1. a regular Si-Si bond near the interface of SiO2 on relaxed Si0.25Ge0.75(001), 0.7 Å into the Si0.25Ge0.75 from interface 2, total charge 0, reaction: Si-Si + NH3 → Si-NH2 + H-Si: HISS (remark: one path at one site in one model; an end point may not be fully relaxed; more than one step, with one saddle converged; not checked against measurements) energy of the transition state with respect to the neutral site plus free NH₃ 2.78 eV